Computed values

formula, space group, case, functional, result
CsAg(NO3)2, #12, -, r²SCAN, average Cs Bader charge 0.93 e; average Ag Bader charge 0.74 e; average N Bader charge 0.89 e; average O Bader charge -0.57 e
RbTa2Se4, #12, -, r2SCAN+rVV10, rubidium electric field gradient (Vzz) -8.11 ×10²¹ V/m²; quadrupole asymmetry parameter for rubidium 0.20; magnitude of the Rb quadrupole coupling constant 26.2 MHz; highest pure quadrupole resonance frequency of rubidium 13.2 MHz; tantalum electric field gradient (Vzz) 9.00 ×10²¹ V/m²; quadrupole asymmetry parameter for tantalum 0.62
Sc4Pt2Ga5, #10, -, r²SCAN, Fermi-level density of states g(EF) in the presence of SOC 0.48 per eV per atom
Ce2Ru2In3, #62, 99Ru Mössbauer spectrum, r²SCAN, average isomer shift relative to Ru metal -0.55 mm/s
CoSbSe, #31, -, r²SCAN, magnitude of the Sb quadrupole coupling constant 472 MHz; highest pure quadrupole resonance frequency of antimony 141 MHz; selenium electric field gradient (Vzz) 12.0 ×10²¹ V/m²; quadrupole asymmetry parameter for selenium 0.99
Ce2Ta2O7Cl2, #12, -, r2SCAN+U, calculated derivative of the smallest direct gap with respect to ln V 2.30 eV; d ln μ/d ln V of the magnetic moment μ 0.11; bulk modulus B 128 GPa
Mn3Fe, #139, -, r²SCAN, interband ε2 at 3 eV 19; interband ε2 at 5 eV 6.8
TbAlTeO6, #149, -, r2SCAN shifted to the HSE06 gap, ordinary refractive index at 589 nm 1.86; index of refraction for c-polarized light (589 nm) 1.83